TaPt₂ [I4/mmm, no. 139] was studied in DFT-r2SCAN, where its density of states within about 0.2 eV of the Fermi level equals 0.376 states/eV per atom and its mean Fermi velocity equals 5.543 10⁵ m/s.